Simulation summary

Calculations on the strontium vanadium nitride Sr₂VN₃ (space group Cmce) with r2SCAN + SOC yield a spin-orbit-induced spin splitting in the valence band of 0.00 meV, a VB spin-splitting coefficient α of 0.00 eV Å, a conduction-band spin splitting of 0.00 meV and a k-linear conduction-band spin-splitting coefficient of 0.00 eV Å.

Calculations on Sc2Pt2In (space group Immm) with r2SCAN yield a reflectance at 450 nm of 41 %, a reflectance at 550 nm of 44 %, a reflectance at 633 nm of 47 % and a reflectance at 650 nm of 47 %.